Calculated properties

| crystal | symmetry | case | theory | density of states within about 0.2 eV of the Fermi energy [states/eV per atom] |
|---|---|---|---|---|
| ThRhAl | P-62m | (10-10) surface, 6.1 Å film | GGA-PBEsol | 0.689 |